First-principles data

Calculations on GeSi7 (space group Amm2) with r²SCAN yield a lattice constant a of 3.865 Å, a lattice constant b of 7.729 Å, a lattice constant c of 10.93 Å, a density of 2.739 g/cm³ and a mean distance to the nearest neighbour of 2.359 Å. With PBE, we obtain for hexagonal VHI (space group P63/mmc) (under an applied pressure of 4 GPa) a lattice constant a of 4.654 Å, a lattice constant c of 6.932 Å, a density of 4.569 g/cm³, a mean distance to the nearest neighbour of 2.051 Å, a shortest distance from H to its first shell of neighbours of 1.733 Å and a longest distance from H to its first shell of neighbours of 1.733 Å. With rev-vdW-DF2, we obtain for hexagonal TiWSe2Te2 (space group P-6m2) (+0.5% (0001) biaxial strain) a lattice constant a of 3.538 Å, a lattice constant c of 13.15 Å, a density of 7.508 g/cm³, a mean distance to the nearest neighbour of 2.666 Å, a shortest distance from Ti to its first shell of neighbours of 2.590 Å and a longest distance from Ti to its first shell of neighbours of 2.590 Å. Calculations on monoclinic PtNiCo4Ru2 (space group P2/m) (-3% (010) biaxial strain) with PBE yield a lattice constant a of 4.328 Å, a lattice constant b of 2.670 Å, a lattice constant c of 8.393 Å, a density of 12.00 g/cm³, a mean distance to the nearest neighbour of 2.483 Å and a shortest distance from Pt to its first shell of neighbours of 2.543 Å.